trigonal Ca2Au2AsP [No. 156], sheared by +3.6% between the [0001] and [11-20] axes
functional: SG4
lowest optical phonon frequency at Γ (imaginary shown as negative): 24.35 cm⁻¹

monoclinic calcium pyroantimonate (Ca2Sb2O7) [No. 12]
functional: r2SCAN meta-GGA
remark: without LO-TO splitting
maximum zone-center phonon frequency (no LO-TO splitting): 851 cm⁻¹

Y2AlGaO6 [P21/c]
functional: HISS
computed Eg: 8.27 eV

orthorhombic BaZnOSe [No. 63]
functional: r2SCAN meta-GGA
effective mass of electrons: 0.23 mₑ

ZrPd3 [Pm-3m]
functional: HSE06 hybrid DFT
DOS near EF (about ±0.2 eV): 0.291 states/eV per atom
avg. Fermi velocity vF: 3.125 10⁵ m/s

monoclinic Cs2AlVTe4 [No. 5]
functional: PBEsol+DMFT
largest local d moment surviving at long times in the paramagnet: 2.173 μ_B
highest instantaneous on-site magnetic moment of the d electrons: 2.483 μ_B

rhombohedral germanium telluride, sheared by +1.5% between the [0001] and [1-100] axes
functional: SCAN
E(ε) − E(0): 0.989 meV atom⁻¹
stress in shear: 0.737 GPa

Sc3Pt2Au [P4/mmm]
functional: PET-OMat-S (machine-learned potential)
average volume per atom: 18.7 Å³/atom

Pb4SnS3Se2 [I4mm]
functional: r2SCAN meta-GGA
E_form: -0.63 eV atom⁻¹

NiAs-type MgTe [P63/mmc], +1.5% shear strain between [1-100] and [11-20]
functional: MACE-MPA-0 (machine-learned potential)
E(ε) − E(0): 0.404 meV atom⁻¹
stress in shear: 0.326 GPa

orthorhombic CsMgAgSe2 [No. 67]
functional: optPBE-vdW
remark: without LO-TO splitting
maximum zone-center phonon frequency (no LO-TO splitting): 327 cm⁻¹

tetragonal La6MnZnN2 [No. 139], biaxial ε∥ = -1.2%, (110) plane
functional: MACE-MPA-0 (machine-learned potential)
E(ε) − E(0): 1.882 meV atom⁻¹
mean in-plane stress σ∥ (positive = tensile): -1.017 GPa

rhombohedral Ba2STe [No. 160]
functional: WC
computed Eg: 1.64 eV

cubic Ni2CoGa [No. 216]
functional: PBEsol+SOC
DOS near EF (about ±0.2 eV): 1.456 states/eV per atom
maximum spin magnetic moment on a single atom: 1.175 μ_B
max. abs. orbital moment on a single atom: 0.070 μ_B

orthorhombic TiMo3Si2 [No. 42]
functional: HSE06 hybrid DFT
DOS near EF (about ±0.4 eV): 0.597 states/eV per atom
largest normal-mode wavenumber at the simulation cell's Brillouin-zone center: 478.6 cm⁻¹
enthalpy of mixing ΔH_mix from the I4/mcm end members Ti2Si and Mo2Si: -36.59 meV atom⁻¹

tetragonal Pd4Ag3 [No. 139], in the unit cell of Au4Ag3
functional: HSE06 hybrid DFT
computed Eg: 0.00 eV

tetragonal TiZr2Ru [No. 139]
functional: r2SCAN+SOC
average volume per atom: 18.7 Å³/atom

anatase hafnium oxide, external pressure of 3 GPa
functional: optB88-vdW
remark: without LO-TO splitting
maximum zone-center phonon frequency (no LO-TO splitting): 666 cm⁻¹
experimental value: HfO2 (monoclinic, P21/c) at ambient pressure: highest zone-centre phonon = 774 cm⁻¹ (highest Raman-active mode, Raman spectroscopy)

PbHg2Zn2Se5 [I-4m2]
functional: MACE-MPA-0 (machine-learned potential)
average volume per atom: 29.4 Å³/atom

orthorhombic TaVGa2 [No. 38], biaxial ε∥ = +0.8%, (001) plane
functional: r2SCAN+SOC
DOS near EF (about ±0.2 eV): 0.315 states/eV per atom
avg. Fermi velocity vF: 3.336 10⁵ m/s
E(ε) − E(0): 1.592 meV atom⁻¹
mean in-plane stress σ∥ (positive = tensile): 2.099 GPa

rhombohedral MgCd3S2Se2 [No. 160]
functional: PET-OMAD-S (machine-learned potential)
average volume per atom: 25.9 Å³/atom

trigonal InGeO3 [No. 162]
functional: rVV10
average volume per atom: 15.3 Å³/atom

rhombohedral LaScO2 [No. 166]
functional: r2SCAN meta-GGA
second-order elastic constant C44: 46.98 GPa
Poisson's ratio (Hill): 0.313
polycrystalline P-wave velocity: 6.005 km/s
S-wave velocity of the polycrystalline material: 3.135 km/s
θD from elastic constants: 387.6 K

tetragonal Ti2Rh [No. 139], biaxial ε∥ = -1.2%, (001) plane
functional: HSE06 hybrid DFT
computed Eg: 0.00 eV
experimental value: unstrained Ti2Rh (phase not stated): band gap = 0 eV (a metal, no gap)